rev-vdW-DF2 predicts that Al/Ru-terminated RuAl(110) with adsorbed CHC(O)CHCC has a d(C–O) in the adsorbate of 1.39 Å.